DFT results

[r²SCAN] amorphous InGaZnO₄ quenched at 270 K/ps, Zn atom (bonded to 3 O; to 4 O without the defect; 2.14 Å from the defect) at an O vacancy (charge 0; the missing O was bonded to 1 In and 3 Zn; nearest metals In at 1.4 Å, Zn at 1.7 Å, Zn at 2.1 Å, Zn at 2.4 Å and Ga at 3.7 Å) (remark: not checked against measurements; a learned potential made the glass; with the core hole its sign may differ): initial-state ΔBE(Zn 1s) vs. the Zn mean in the defect-free film = 1.35 eV, initial-state Zn 1s core-level binding energy shift relative to the same atom in the defect-free structure = 1.13 eV
[r²SCAN] amorphous mixed oxide of indium, gallium and zinc in the atomic proportions 1:1:4, Zn atom (bonded to 5 O; 2.88 Å from the defect) at interstitial H (charge +1; as a hydroxyl; nearest metals Zn at 2.5 Å, In at 2.6 Å, Ga at 2.7 Å, In at 2.8 Å and Zn at 2.9 Å) (remark: not checked against measurements; a learned potential made the glass; without the cell's charged background, about 0.2 eV higher per unit of positive charge; with the core hole its sign may differ): initial-state ΔBE(Zn 1s) vs. the Zn mean in the defect-free film = -0.06 eV, initial-state Zn 1s core-level binding energy shift relative to the same atom in the defect-free structure = 0.04 eV
[r²SCAN] amorphous mixed oxide of indium, gallium and zinc in the atomic proportions 1:2:1, Zn atom (with a share of the trapped electrons; neighbours O at 1.94, 1.96 and 2.12 Å; nearest metal In at 2.57 Å; 2.65 Å from the defect) at interstitial H (charge -1; as a hydroxyl; nearest metals Ga at 2.5 Å, Ga at 2.6 Å, Zn at 2.6 Å, In at 2.8 Å and Ga at 2.8 Å) (remark: not checked against measurements; a learned potential made the glass; it may ionize in a larger cell; metals trap two of the electrons, and in HSE06 such forms are almost never as stable as charge +1; without the cell's charged background, about 0.2 eV higher per unit of positive charge; with the core hole its sign may differ): initial-state ΔBE(Zn 1s) vs. the Zn mean in the defect-free film = 0.16 eV, initial-state Zn 1s core-level binding energy shift relative to the same atom in the defect-free structure = 0.58 eV
[r²SCAN] amorphous mixed oxide of indium, gallium and zinc in the atomic proportions 2:2:1, Zn atom (bonded to 4 O; 2.75 Å from the defect) at interstitial H (charge -1; as a hydroxyl; nearest metals Zn at 2.5 Å, In at 2.7 Å, Zn at 2.7 Å, In at 3.0 Å and Ga at 3.1 Å) (remark: not checked against measurements; a learned potential made the glass; metals trap two of the electrons, and in HSE06 such forms are almost never as stable as charge +1; without the cell's charged background, about 0.2 eV higher per unit of positive charge; with the core hole its sign may differ): initial-state ΔBE(Zn 1s) vs. the Zn mean in the defect-free film = -0.58 eV, initial-state Zn 1s core-level binding energy shift relative to the same atom in the defect-free structure = -0.06 eV
[r²SCAN] a-InZnO (In:Zn = 1:5), Zn atom (bonded to 5 O; 3.48 Å from the defect) at an O vacancy (charge +2; the missing O was bonded to 2 In and 2 Zn; nearest metals In at 1.8 Å, Zn at 2.2 Å, Zn at 2.5 Å, In at 2.9 Å and Zn at 3.2 Å) (remark: not checked against measurements; a learned potential made the glass; without the cell's charged background, about 0.2 eV higher per unit of positive charge; with the core hole its sign may differ): initial-state ΔBE(Zn 1s) vs. the Zn mean in the defect-free film = -0.43 eV, initial-state Zn 1s core-level binding energy shift relative to the same atom in the defect-free structure = 0.17 eV
[r²SCAN] a-InZnO (In:Zn = 1:3), Zn atom (bonded to 4 O; 3.13 Å from the defect) at an O vacancy (charge 0; the missing O was bonded to 2 In and 2 Zn; nearest metals In at 1.7 Å, Zn at 2.3 Å, In at 2.5 Å, Zn at 2.6 Å and Zn at 3.1 Å) (remark: not checked against measurements; a learned potential made the glass; it may ionize in a larger cell; includes a lasting rearrangement of the glass; with the core hole its sign may differ): initial-state ΔBE(Zn 1s) vs. the Zn mean in the defect-free film = -0.46 eV, initial-state Zn 1s core-level binding energy shift relative to the same atom in the defect-free structure = -0.43 eV
[r²SCAN] amorphous mixed oxide of indium, gallium and zinc in the atomic proportions 1:1:2, Zn atom (bonded to 3 O and 1 H; to 4 O without the defect; 1.98 Å from the defect) at an O vacancy holding two H (charge +2; as one H on metal and a hydroxyl; the missing O was bonded to 1 In and 3 Zn; nearest metals Zn at 2.0 Å, Zn at 2.0 Å, In at 2.1 Å, Zn at 2.4 Å and Zn at 3.6 Å) (remark: not checked against measurements; a learned potential made the glass; without the cell's charged background, about 0.2 eV higher per unit of positive charge; with the core hole its sign may differ): initial-state ΔBE(Zn 1s) vs. the Zn mean in the defect-free film = 1.16 eV, initial-state Zn 1s core-level binding energy shift relative to the same atom in the defect-free structure = 1.06 eV
[r²SCAN] amorphous mixed oxide of indium, gallium and zinc in the atomic proportions 1:3:6, Zn atom (bonded to 4 O; 3.56 Å from the defect) at an O vacancy (charge +2; the missing O was bonded to 1 Ga and 2 Zn; nearest metals Zn at 1.9 Å, Ga at 2.4 Å, Zn at 2.5 Å, Ga at 2.8 Å and Zn at 3.6 Å) (remark: not checked against measurements; a learned potential made the glass; without the cell's charged background, about 0.2 eV higher per unit of positive charge; with the core hole its sign may differ): initial-state ΔBE(Zn 1s) vs. the Zn mean in the defect-free film = 0.53 eV, initial-state Zn 1s core-level binding energy shift relative to the same atom in the defect-free structure = -0.05 eV
[r²SCAN] amorphous mixed oxide of indium, gallium and zinc in the atomic proportions 4:1:1, Zn atom (bonded to 4 O; 3.62 Å from the defect) at an O vacancy (charge 0; the missing O was bonded to 2 In and 2 Ga; nearest metals Ga at 1.5 Å, Ga at 1.7 Å, In at 2.3 Å, In at 2.4 Å and Ga at 3.4 Å) (remark: not checked against measurements; a learned potential made the glass; the structure isn't a minimum in HSE06; with the core hole its sign may differ): initial-state ΔBE(Zn 1s) vs. the Zn mean in the defect-free film = 0.44 eV, initial-state Zn 1s core-level binding energy shift relative to the same atom in the defect-free structure = 0.04 eV